Computed values

With r2SCAN+rVV10, we obtain for Mg3ZnSc8Se16 (P2/m) a net magnetic moment μ of 0.0 μ_B/atom.
Calculations on BaRhAl4 intermetallic (#51) with r²SCAN yield a net magnetic moment μ of 0.0 μ_B/atom.
With r²SCAN, we obtain for the mercury hafnium nitride Hg3Hf6N4 (#166) a net magnetic moment μ of 0.0 μ_B/atom.
With r2SCAN+rVV10, we obtain for Rh2PtSnBi2 intermetallic (#194) a net magnetic moment μ of 0.0 μ_B/atom.
Calculations on the cobalt aluminum boride Co3AlB (#221) with r²SCAN (remark: the magnetic order is undecided) yield a net magnetic moment μ of 0.0 μ_B/atom.
Calculations on NaAlSi2C3 (#131) with r²SCAN yield a net magnetic moment μ of 0.0 μ_B/atom.
Calculations on Ba2Pt2In intermetallic (#15) with r²SCAN yield a net magnetic moment μ of 0.0 μ_B/atom.
Calculations on Li5RhPd4In6 intermetallic (#216) with r2SCAN+rVV10 yield a net magnetic moment μ of 0.0 μ_B/atom.
With r²SCAN, we obtain for the tantalum tungsten gold antimonide Ta3W2AuSb (#139) a net magnetic moment μ of 0.0 μ_B/atom.
Calculations on Mn(SeO3)(SeO4) (#147) with r2SCAN+U+rVV10 yield a net magnetic moment μ of 0.0 μ_B/atom.
With r²SCAN, we obtain for La2O2(SO4) (C2/c) a net magnetic moment μ of 0.0 μ_B/atom.
With r2SCANh, we obtain for the barium thorium aluminum phosphide BaThAlP3 (#62) a net magnetic moment μ of 0.0 μ_B/atom.
With r²SCAN, we obtain for Ca2MgPd2 intermetallic (#71) a net magnetic moment μ of 0.0 μ_B/atom.
Calculations on MgGeN2 (magnesium germanium nitride) (#122) with r²SCAN yield a net magnetic moment μ of 0.0 μ_B/atom.
With r²SCAN, we obtain for the mercury gold aluminum sulfide Hg2AuAlS4 (#121) a net magnetic moment μ of 0.0 μ_B/atom.
With PBEsol, we obtain for Ba2Pt9Si5Sb (#5) a net magnetic moment μ of 0.0 μ_B/atom.
With r2SCAN+U, we obtain for perovskite CdVO3 (Pnma) a net magnetic moment μ of 0.0 μ_B/atom.
With r²SCAN, we obtain for BaFeNiCuGe2 (#187) a net magnetic moment μ of 0.0 μ_B/atom.
With r²SCAN, we obtain for the strontium protactinium oxide SrPa2O6 (#162) a net magnetic moment μ of 0.0 μ_B/atom.
Calculations on Mo5As2P4 (R3m) with r²SCAN yield a net magnetic moment μ of 0.0 μ_B/atom.
Calculations on the rubidium lithium yttrium hydride Rb2LiYH6 (#225) with r²SCAN yield a net magnetic moment μ of 0.0 μ_B/atom.
Calculations on TaCo5 intermetallic (#59) with r²SCAN (remark: the magnetic order is undecided) yield a net magnetic moment μ of 1.1 μ_B/atom.
Calculations on Re3InAs5Te (#42) with r2SCAN+rVV10 yield a net magnetic moment μ of 0.0 μ_B/atom.
With r2SCAN+rVV10, we obtain for Zn23SiSe18S6 (#8) a net magnetic moment μ of 0.0 μ_B/atom.
With r2SCAN+rVV10, we obtain for In2AsTe (#164) a net magnetic moment μ of 0.0 μ_B/atom.
With r²SCAN, we obtain for the nickel indium carbide Ni6In2C (#225) a net magnetic moment μ of 0.0 μ_B/atom.
Calculations on the titanium mercury carbide Ti3HgC2 (#194) with r²SCAN yield a net magnetic moment μ of 0.0 μ_B/atom.
Calculations on Sc12Co6Pb intermetallic (#204) with r²SCAN yield a net magnetic moment μ of 0.0 μ_B/atom.
With r²SCAN, we obtain for Ac3ThRh4 intermetallic (#25) a net magnetic moment μ of 0.0 μ_B/atom.
With r²SCAN, we obtain for Zr24Sn7PoO64 (#215) a net magnetic moment μ of 0.0 μ_B/atom.
Calculations on Hf2TlSi2Sb2 (I4/mmm) with r²SCAN yield a net magnetic moment μ of 0.0 μ_B/atom.
With r2SCAN+rVV10, we obtain for BaSr2Ge4Se (I4/mcm) a net magnetic moment μ of 0.0 μ_B/atom.